Simulation summary

Si1 Sn1 in I-4, biaxial ε∥ = +1.6%, (001) plane / evGW@r2SCAN / calculated band gap 0.81 eV
SeO3 in P-421c / TPSSh / calculated band gap 3.80 eV
Li3NbS2Se2 in Cmm2, +1.6% biaxial strain in the (100) plane, other dimensions held / PBEsol / calculated band gap 2.46 eV
lanthanum tin oxide (La₃SnO₂) in I4/mmm / AM05 / calculated band gap 0.00 eV
SbS2 in C2/m, +3% biaxial strain in the (001) plane, other dimensions held / HSE06+D3(BJ) / calculated band gap 1.71 eV
Hf3 S6 Se2 Ti1 in C2/m / HSE06 / calculated band gap 0.91 eV
strontium iridium silicide (SrIr₂Si₂) in I4/mmm, ε_[100] = +3%, uniaxial / r²SCAN / calculated band gap 0.00 eV
Cs2Sr2PAs in P4mm / PBE0 / calculated band gap 2.40 eV
Cu2 In1 Na1 Se4 Ti1 in P-42m / DSH / calculated band gap 2.37 eV
Al4 As1 P1 Sb2 in Cm, ε_[001] = -3%, uniaxial / GW (G0W0 from r2SCAN) / calculated band gap 1.55 eV
LiIrSi2O6 in R3 / HSE06 / calculated band gap 4.54 eV
MoSi3C4 in Pmm2, Pm order / r²SCAN / calculated band gap 0.00 eV
YFeIrSi2 in I-4m2, -2% biaxial strain in the (001) plane / HISS+SOC / calculated band gap 0.00 eV
Al1 Cu3 Ga1 Hf2 Ni1 in P3m1 / vdW-DF-cx / calculated band gap 0.00 eV
Ti-V-Pd compound Ti₂V₄Pd₃ in Fmm2 / PBEsol / calculated band gap 0.00 eV
RuO₄ (ruthenium(VIII) oxide) in C2/c, biaxial ε∥ = -2%, (100) plane / HSE06+D3(BJ) / calculated band gap 3.43 eV
Sr3WO6 in C2/m, +2% biaxial strain in the (010) plane, other dimensions held / r2SCAN0 / calculated band gap 5.41 eV
Cr3MnO8 in Cm / HSE06 / calculated band gap 0.64 eV
F1 Ge1 Sr1 in R-3m, applied [1-100]–[11-20] shear of +2.25% / HSE06 / calculated band gap 1.09 eV
Ag3 F3 O3 Te1 in R3 / AM05 (remark: doubtful: the gap is so narrow that the bands may be crossed or inverted) / calculated band gap 0.02 eV
Pb1 S3 Te1 Zn3 in R3m / HSE06 / calculated band gap 0.83 eV
LiN₃ (lithium azide) in R-3m, applied [0001]–[1-100] shear of +3.38% / GW (G0W0 from r2SCAN) / calculated band gap 7.02 eV
Sr-Ga compound SrGa₆ in P4/mmm / HSE06 / calculated band gap 0.00 eV
Zn-Ir-Al compound Zn₅Ir₆Al in Immm, +2% strain along [100], no Poisson relaxation / r²SCAN / calculated band gap 0.00 eV